Calculations on ScSb3Se6 in No. 160 with rVV10 yield a lowest q = 0 optical phonon frequency ν_opt (minus sign if imaginary) of 20.12 cm^-1.
Calculations on AlCd2NO2 in No. 36 with SevenNet-l3i5 (machine-learned potential) yield a formation enthalpy of -1.2 eV per atom.
Calculations on RhNb in No. 10 with HISS yield a theoretical Eg of 0.0 eV. Experiment gives RhNb (L1_0, P4/mmm) a band gap of 0 eV (a metal, no gap).
With revTPSS, we obtain for Al2Re3Si4 in No. 5 (remark: doubtful: it includes the strain energy of another functional's geometry) a formation enthalpy of -0.4 eV per atom.